DFT results

KRbMg<sub>3</sub>GeP<sub>4</sub> (space group P2) (-2.4% uniaxial strain parallel to [001]) was studied in RS-DDH, where its calculated band gap equals 1.81 eV.
BaInSnH (space group P3m1) was studied in DD-RSH-CAM, where its calculated smallest direct gap equals 0.644 eV.
Within GGA-PBEsol, ZrCo<sub>2</sub>P<sub>2</sub> (zirconium cobalt phosphide) (space group P-3m1) (+3% strain along [11-20], no Poisson relaxation) (remark: without LO-TO splitting) is found to have a highest zone-center phonon of 399 cm-1.
Within SevenNet-l3i5 (machine-learned potential), CaWO4 (space group I41/a) (+3% uniaxial strain along [001], other dimensions held) is found to have a lowest optical phonon at the zone centre (negative if imaginary) of 67.66 cm⁻¹.